Task: estimate the rev-vdW-DF2 result for Pb5SnO8 (P-1).
Answer: formation energy referenced to the P21/c phases of Sn3O4 and Pb3O4 -92.39 meV per atom